orthorhombic FeS₂ by DFT-HSE06 -> calculated lowest direct bandgap 2.91 eV